DFT results

r²SCAN+U shifted to the HSE06 gap gives FrRa2Ni2F9 (R3m) an onset of direct absorption at 1 per μm of 6.41 eV, a theoretical onset above band gap of 0.12 eV, an onset of direct absorption at 10 per μm of 6.71 eV, a direct absorption at 589 nm of 0.00 per μm and an efficiency of an ideal solar cell 0.5 μm thick by direct absorption of 0.0 %.